First-principles data

Sn3Pb3Si2 (space group P3m1)
functional: DFT-PBE
formation energy per atom: 0.27 eV/atom

AlB₄N₃P₂ (space group No. 8)
functional: DFT-PBEsol
formation energy per atom: -0.55 eV/atom

CrMnSi2 (space group Pmn21)
functional: DFT-r2SCAN
remark: doubtful: it includes the strain energy of another functional's geometry
formation energy per atom: -0.07 eV/atom

Mg₂SbTe₂ (space group No. 194)
functional: PET-OMat-S (machine-learned potential)
remark: doubtful: it includes the strain energy of another functional's geometry
formation energy per atom: -0.27 eV/atom

BiMnO2S (space group P4mm)
functional: DFT-PBE
formation energy per atom: -1.12 eV/atom

Si₄TaTi (space group No. 38)
functional: MS2
remark: doubtful: it includes the strain energy of another functional's geometry
formation energy per atom: -0.28 eV/atom

WSnTe4 (space group P3m1)
functional: PET-MAD-S 1.6 (machine-learned potential)
remark: doubtful: it includes the strain energy of another functional's geometry
formation energy per atom: 0.06 eV/atom

B₅N₈Sb₃ (space group No. 156)
functional: DFT (LDA)
remark: doubtful: it includes the strain energy of another functional's geometry
formation energy per atom: 0.00 eV/atom